rubidium palladium chloride (Rb5Pd2Cl9) [C2/m, monoclinic] | r2SCAN | largest atomic magnetic moment 0.94 Bohr magnetons | μ_0M_s 0.00 T | energy change from FM to the most stable non-FM ordering -115 meV per magnetic atom